{"compound": "monoclinic MoCl4", "space_group": "C2/m, #12", "method": "rVV10", "average volume per atom [Å3/atom]": 23.1}
{"compound": "tetragonal Ca2Ag2CoO2S2", "space_group": "I4/mmm, #139", "method": "MACE-MPA-0 (machine-learned potential)", "average volume per atom [Å3/atom]": 16.1}
{"compound": "rhombohedral Cs4SSe", "space_group": "R-3m, #166", "system": "neutral missing Cs atom (10-fold site), calculated in a cell of 24 atoms", "method": "HISS", "calculated largest energy gap near the Fermi level [eV]": 2.746, "net spin magnetic moment per cell [μ_B]": 1, "maximum spin magnetic moment on a single atom [μ_B]": 0.492}
{"compound": "tetragonal Fe4Co3PtNi2 (110) surface", "space_group": "P4mm, #99", "system": "film 8.0 angstroms in thickness", "method": "hybrid DFT (HSE06)", "WF [eV]": 4.75}
{"compound": "Ta8HfVB12", "space_group": "C2/m", "method": "DFT (r2SCAN)", "theoretical density [g/cm3]": 12.84, "average nearest-neighbor distance ⟨d_NN⟩ [angstrom]": 2.084, "unit-cell parameter a [angstrom]": 6.267, "b-axis length [angstrom]": 6.584, "c [angstrom]": 11.43, "angle β between the conventional lattice vectors a and c [deg]": 97.88}
{"compound": "tetragonal MgLa2N2 (110) surface", "space_group": "I4/mmm, #139", "system": "film 10.6 angstroms in thickness", "method": "DFT-PBEsol", "mean density of states in a window of roughly ±0.2 eV centred on E_F [states/eV per atom]": 0.491}
{"compound": "cubic MgPtAgGa (110) surface", "space_group": "F-43m, #216", "system": "film 4.5 angstroms in thickness", "method": "PET-OMAD-S (machine-learned potential)", "surface formation energy [J m⁻²]": 0.83}
{"compound": "Fe5Ir4", "space_group": "I4/mmm", "system": "(100) surface, 7.8 Å film", "method": "DFT (r2SCAN)", "net spin moment [μ_B/atom]": 1.92}
{"compound": "Ta5Pt", "space_group": "C2/m", "system": "(110) surface, 12.7 Å film", "method": "hybrid DFT (HSE06)", "WF [eV]": 3.73}
{"compound": "monoclinic Rh2Co3Ni", "space_group": "C2/m, #12", "method": "DFT-PBEsol", "bulk elastic modulus [GPa]": 238}
{"compound": "monoclinic Sb4STe5", "space_group": "C2/m, #12", "system": "two-dimensional structure, 2 layers thick", "method": "HSE06+D3", "energy of cleavage [J m⁻²]": 0.25}
{"compound": "V2Se5", "space_group": "Pmmn", "method": "vdW-DF3-opt2", "remark": "doubtful: it includes the strain energy of another functional's geometry", "formation energy from the elements [eV atom⁻¹]": -0.29}
{"compound": "Cd7HgS7Se", "space_group": "R3m", "system": "neutral S vacancy (site 1 of 7), 48-atom cell", "method": "DFT (r2SCAN)", "calculated largest energy gap near the Fermi level [eV]": 0.687, "calculated energy gap between occupied and unoccupied states [eV]": 0.687}
{"compound": "tetragonal Zr3GeO8", "space_group": "I-42m, #121", "system": "Re replacing Zr (4-fold site), 1/12 substitution", "method": "r²SCAN+rVV10", "net spin magnetic moment per cell [μ_B]": 1, "maximum spin magnetic moment on a single atom [μ_B]": 0.542}
{"compound": "Al4TeSe2S", "space_group": "P3m1", "system": "Bi substituting for S, 1 in 4", "method": "r²SCAN+rVV10", "net spin magnetic moment per cell [μ_B]": 0.936, "maximum spin magnetic moment on a single atom [μ_B]": 0.288}
{"compound": "hexagonal Nb4B2SnGe", "space_group": "P-6m2, #187", "method": "DFT (r2SCAN)", "mean density of states in a window of roughly ±0.4 eV centred on E_F [states/eV per atom]": 0.444}
{"compound": "PtNi3", "space_group": "R-3m", "system": "(11-20) surface, 6.5 Å film", "method": "BEEF-vdW", "mean density of states in a window of roughly ±0.2 eV centred on E_F [states/eV per atom]": 1.604, "spin polarization near the Fermi level [%]": -70.79, "maximum spin magnetic moment on a single atom [μ_B]": 0.782}
{"compound": "TiAu2", "space_group": "I4/mmm", "system": "Si substituting for Au, 1 in 18", "method": "SevenNet-0 (machine-learned potential)", "ΔE_sub [eV]": 0.30}
{"compound": "orthorhombic Rb4I3BrF4", "space_group": "Amm2, #38", "method": "hybrid DFT (HSE06)", "calculated band gap [eV]": 2.80}
{"compound": "monoclinic Cu2HfSSe2 (001) surface", "space_group": "C2/m, #12", "system": "film 6.6 angstroms in thickness", "method": "HISS", "calculated band gap [eV]": 1.73}
{"compound": "Zr2Ta2WC5", "space_group": "Cm", "system": "Hf substituting for Zr (site 2 of 2), 1 in 6", "method": "DFT-PBEsol", "ΔE_sub [eV]": -0.11}
{"compound": "LiCeCu2P2", "system": "(11-20) thin film, ca. 8 Å thick, outermost cerium exchanged for lutetium", "method": "hybrid DFT (HSE06)", "remark": "doubtful", "calculated band gap [eV]": 0.53}
{"compound": "rhombohedral Zn2HfSiO6", "space_group": "R3, #146", "method": "DFT (r2SCAN)", "average volume per atom [Å3/atom]": 9.9}
{"compound": "monoclinic Sr2MoW3S12", "space_group": "C2, #5", "method": "DFT (r2SCAN)", "theoretical density [g/cm3]": 4.676, "average nearest-neighbor distance ⟨d_NN⟩ [angstrom]": 2.397, "unit-cell parameter a [angstrom]": 14.10, "b-axis length [angstrom]": 10.68, "c [angstrom]": 5.980, "angle β between the conventional lattice vectors a and c [deg]": 107.8}
{"compound": "ε-Cu3Sn (001) surface", "space_group": "Pmmn, #59", "system": "film 9.6 angstroms in thickness", "method": "r²SCAN+SOC", "WF [eV]": 4.44}
{"compound": "HfZrPtS6", "space_group": "P3m1", "system": "neutral S vacancy (site 3 of 6), 36-atom cell", "method": "HSE06+D3(BJ)", "remark": "doubtful: the moment doesn't fit the electron count, so bands are partly filled on this k-mesh", "calculated largest energy gap near the Fermi level [eV]": 0.349, "calculated energy gap between occupied and unoccupied states [eV]": 0.000, "net spin magnetic moment per cell [μ_B]": 1.5, "maximum spin magnetic moment on a single atom [μ_B]": 0.169}
{"compound": "SrRuP", "space_group": "P4/nmm", "system": "neutral Sr vacancy, 24-atom cell", "method": "hybrid DFT (HSE06)", "mean density of states in a window of roughly ±0.4 eV centred on E_F [states/eV per atom]": 0.406}
{"compound": "orthorhombic Mo2S3Te", "space_group": "Pmc2_1, #26", "system": "two-dimensional structure, 3 layers thick", "method": "hybrid DFT (HSE06)", "calculated band gap [eV]": 0.00}
{"compound": "orthorhombic AgSbS2", "space_group": "Pnma, #62", "system": "Pb replacing Sb, 1/8 substitution", "method": "DFT (LDA)", "remark": "doubtful: it includes the strain energy of another functional's geometry", "ΔE_sub [eV]": 0.23}
{"compound": "monoclinic Ga4Se3S", "space_group": "Cm, #8", "system": "two-dimensional structure, 2 layers thick", "method": "r²SCAN+D3(BJ)", "calculated minimum direct band gap [eV]": 2.132}
{"compound": "tetragonal In4PAsSb2", "space_group": "I-42m, #121", "method": "hybrid DFT (HSE06)", "calculated largest energy gap near the Fermi level [eV]": 0.222, "calculated energy gap between occupied and unoccupied states [eV]": 0.222}
{"compound": "monoclinic Cs2BaThS4", "space_group": "P2/m, #10", "system": "neutral S-on-Th antisite defect, calculated in a cell of 32 atoms", "method": "DFT (r2SCAN)", "average outward displacement of the defect's nearest neighbors [angstrom]": 0.179, "maximum change in position of a host atom [angstrom]": 0.874}